Simulation summary

Mg2ZnO3 in P-3m1, neutral Zn vacancy, 24-atom cell
functional: r2SCAN
theoretical largest Eg near the Fermi energy: 4.182 eV
theoretical E_gap (HOMO-LUMO): 0.000 eV

Ca2SrTe3 in Immm, no. 71
functional: PBEsol
directionally averaged hole effective mass (harmonic mean): 0.315 m0
Voigt–Reuss–Hill shear modulus: 23.78 GPa
polycrystalline Young's modulus (Hill): 59.27 GPa
Poisson's ratio (Hill): 0.246
longitudinal sound velocity vl (polycrystalline): 3.904 km/s

Ta4V3 in P6/mmm, neutral V-on-Ta antisite (14-fold site), 28-atom cell, V-rich
functional: HSE06
remark: doubtful: it includes the strain energy of another functional's geometry
E_form: 0.1 eV

InO4W in Cmmm, no. 65, (010) face, 3.5 Å thin film
functional: PBEsol
work function Φ: 4.4 eV

Gd3InO6 in Cmc21, Sn substituting for In, 1 in 4
functional: BEEF-vdW
remark: doubtful
net μ_spin per cell: 83.07 μB

rock-salt SnTe in Fm-3m, no. 225, (11-20) face, 4.4 Å thin film
functional: r2SCAN
ionization potential: 4.5 eV

ordered TaPtAl0.25In0.75 in P-43m, no. 215
functional: PBEsol
remark: doubtful
static εr: 28

Co2Ga2Sr in P4/nmm, no. 129
functional: MACE-MPA-0 (machine-learned potential)
volume per atom: 18 Å3/atom